DFT results

Task: estimate the B2GP-PLYP-D3(BJ)//ωB97X-D3(BJ) result for gaseous GaHI (name: hydridoiodogallium) (remark: not checked against measurements; probably a little low, as the bonds to iodine come out too short).
Answer: vertical electron affinity (VEA) 1.46 eV and anion vertical detachment energy 2.48 eV

Task: estimate the r2SCAN-D4//ωB97X-D3(BJ) result for gaseous IrS3 (name: iridium trisulfide) (remark: not checked against measurements).
Answer: vertical electron affinity (VEA) 3.05 eV, EA_ad 3.16 eV and anion vertical detachment energy 3.21 eV

Task: estimate the ωB97M-V//ωB97X-D3(BJ) result for gaseous SiClBr (name: bromochlorosilylene) (remark: not checked against measurements).
Answer: vertical electron affinity (VEA) 0.93 eV, EA_ad 1.22 eV and anion vertical detachment energy 1.42 eV

Task: estimate the CCSD(T)//ωB97X-D3(BJ) result for gaseous NiF3 (name: nickel trifluoride) (remark: not checked against measurements).
Answer: vertical electron affinity (VEA) 4.56 eV, EA_ad 4.89 eV and anion vertical detachment energy 5.53 eV

Q: What does CCSD(T)//ωB97X-D3(BJ) give for gaseous RuOI2 (name: diiodooxoruthenium) (remark: not checked against measurements; a ground state's spin is unsure; probably a little low, as the bonds to iodine come out too short)?
A: The vertical electron affinity (VEA) is 2.68 eV.

Task: estimate the r2SCAN-D4//ωB97X-D3(BJ) result for gaseous Ru(allyl)I(CO)3 (name: (allyl)tricarbonyliodoruthenium) (remark: not checked against measurements; probably a little low, as the bonds to iodine come out too short).
Answer: vertical electron affinity (VEA) 0.37 eV and vertical electron detachment energy of the rearranged anion 2.70 eV

Task: estimate the r2SCAN-D4//ωB97X-D3(BJ) result for gaseous Ir(hfac)(C2H4) (name: (ethylene)(hexafluoroacetylacetonato)iridium) (remark: not checked against measurements; an electronic state is unsure).
Answer: vertical electron affinity (VEA) 1.71 eV

Q: What does PBE0-D3(BJ)//ωB97X-D3(BJ) give for gaseous HfH (name: hafnium monohydride) (remark: not checked against measurements)?
A: The vertical electron affinity (VEA) is 0.47 eV, the EA_ad is 0.45 eV and the anion vertical detachment energy is 0.58 eV.

Q: What does CCSD(T)//ωB97X-D3(BJ) give for gaseous GeFI (name: fluoroiodogermylene) (remark: not checked against measurements; probably a little low, as the bonds to iodine come out too short)?
A: The vertical electron affinity (VEA) is 1.17 eV and the anion vertical detachment energy is 1.55 eV.

Q: What does PBE0-D3(BJ)//ωB97X-D3(BJ) give for gaseous RhI(CO)3 (name: tricarbonyliodorhodium) (remark: not checked against measurements; probably a little low, as the bonds to iodine come out too short)?
A: The vertical electron affinity (VEA) is 1.32 eV and the anion vertical detachment energy is 2.61 eV.

Task: estimate the ωB97M-V//ωB97X-D3(BJ) result for gaseous AuI (name: gold monoiodide) (remark: not checked against measurements; probably a little low, as the bonds to iodine come out too short).
Answer: vertical electron affinity (VEA) 1.85 eV and anion vertical detachment energy 2.09 eV

Q: What does B2GP-PLYP-D3(BJ)//ωB97X-D3(BJ) give for gaseous IrO2I (name: iododioxoiridium) (remark: not checked against measurements; probably a little low, as the bonds to iodine come out too short)?
A: The vertical electron affinity (VEA) is 1.73 eV and the anion vertical detachment energy is 3.23 eV.